{"formula": "C3H9Li2NO7S", "sg": "P-1, No. 2", "case": "conduction electrons", "xc": "HSE06 with spin–orbit coupling", "remark": "The electrons are so heavy that they may hop rather than move in bands, which the calculation assumes", "Seebeck coefficient at 600 K (doping 1e+18 per cm³) [μV/K]": -732, "Seebeck coefficient at 600 K (doping 1e+19 per cm³) [μV/K]": -534, "Seebeck coefficient at 600 K (doping 1e+20 per cm³) [μV/K]": -334, "Seebeck coefficient at 600 K (doping 1e+21 per cm³) [μV/K]": -125}
{"formula": "WP2", "sg": "Cmc21", "case": "holes", "xc": "HSE06 with spin–orbit coupling", "Seebeck coefficient at 600 K (doping 1e+18 per cm³) [μV/K]": 3, "Seebeck coefficient at 600 K (doping 1e+19 per cm³) [μV/K]": 3, "Seebeck coefficient at 600 K (doping 1e+20 per cm³) [μV/K]": 3, "Seebeck coefficient at 600 K (doping 1e+21 per cm³) [μV/K]": 6}
{"formula": "ScTiTaO6", "sg": "P4_2nm, No. 102", "case": "conduction electrons", "xc": "r2SCAN with spin–orbit coupling", "highest power factor over relaxation time (300 K) [×10¹⁰ W/(m K² s)]": 16, "highest power factor over relaxation time (600 K) [×10¹⁰ W/(m K² s)]": 28, "highest power factor over relaxation time (900 K) [×10¹⁰ W/(m K² s)]": 31}
{"formula": "LaNiBN", "sg": "P4/nmm, No. 129", "xc": "DFT (r2SCAN)", "vibrational free energy (50 K) [meV/atom]": 59, "vibrational free energy (100 K) [meV/atom]": 57, "vibrational free energy (200 K) [meV/atom]": 46, "vibrational free energy (298 K) [meV/atom]": 26, "vibrational free energy (600 K) [meV/atom]": -72, "vibrational free energy (1000 K) [meV/atom]": -258}
{"formula": "Ba4OF6", "sg": "P4_2/nmc, No. 137", "xc": "DFT (r2SCAN)", "rms displacement at 298 K (Ba, c) [Å]": 0.098, "rms displacement at 298 K (Ba, perpendicular to c) [Å]": 0.098, "rms displacement at 298 K (O, c) [Å]": 0.120, "rms displacement at 298 K (O, perpendicular to c) [Å]": 0.103, "rms displacement at 298 K (F, c) [Å]": 0.121, "rms displacement at 298 K (F, perpendicular to c) [Å]": 0.124}
{"formula": "Na2S4O6·2H2O", "sg": "C2, No. 5", "case": "mobile holes (h⁺)", "xc": "HSE06 with spin–orbit coupling", "highest power factor over relaxation time (300 K) [×10¹⁰ W/(m K² s)]": 15, "highest power factor over relaxation time (600 K) [×10¹⁰ W/(m K² s)]": 20, "highest power factor over relaxation time (900 K) [×10¹⁰ W/(m K² s)]": 22}
{"formula": "gallogermanate bromide sodalite (Na4Ga3Ge3O12Br)", "xc": "DFT (r2SCAN)", "highest phonon frequency [cm-1]": 882, "mean phonon frequency [cm-1]": 355, "Debye temperature of the mean phonon frequency [K]": 681, "widest phonon gap [cm-1]": 179, "zero point energy [meV/atom]": 66.1, "isochoric specific heat at 298 K [J/(g K)]": 0.553}
{"formula": "Sr6TaO8", "sg": "Fm-3m", "case": "at 300 K", "xc": "DFT (r2SCAN)", "median free path (heat carriers) [nm]": 17, "median speed (heat carriers) [km/s]": 2.9, "median lifetime (heat carriers) [ps]": 6.3}
{"formula": "HoPS4", "sg": "I4_1/acd, No. 142", "case": "temperature: 600 K", "xc": "DFT (r2SCAN)", "frequency below which heat is carried in 100 nm grains (50%) [cm-1]": 33, "frequency below which heat is carried in 100 nm grains (90%) [cm-1]": 86}
{"formula": "Cu2InGaTe4", "sg": "I-4, No. 82", "case": "temperature: 300 K", "xc": "r2SCAN+rVV10", "frequency below which heat is carried in 100 nm grains (50%) [cm-1]": 43, "frequency below which heat is carried in 100 nm grains (90%) [cm-1]": 89}
{"formula": "Na4Al3Si3O12Cl", "sg": "P-43n", "case": "at 600 K", "xc": "DFT (r2SCAN)", "cubic forces at classical thermal displacements percent of harmonic": 20, "four phonon percent of heat carrying phonons scattering": 16, "tunnelling percent of conductivity": 29}
{"formula": "Ba3Al2P4", "sg": "C2/c, No. 15", "case": "conduction electrons", "xc": "HSE06 with spin–orbit coupling", "highest power factor over relaxation time (with a coefficient of at least 100 microvolt per K, 300 K) [×10¹⁰ W/(m K² s)]": 8.7}